compound	space group	case	method	result
rhombohedral Ge₃Sc₂Se₃Te₃	R3m	-	HSE06	density of states within about 0.4 eV of the Fermi level 0.131 states/eV per atom
Sr2RuMnO6	P4/mcc	-	PBEsol	density of states within about 0.4 eV of the Fermi level 0.488 states/eV per atom; spin polarisation near the Fermi level 20.25 %; largest spin moment on one atom 2.417 μB
triclinic In₄AuIrCaSr	P1	biaxially strained by -1% in the (001) plane	HSE06	density of states within about 0.4 eV of the Fermi level 0.376 states/eV per atom
tetragonal Pt₈Sc₂P	P4/mmm	at 4.5 GPa	N12	density of states within about 0.4 eV of the Fermi level 0.379 states/eV per atom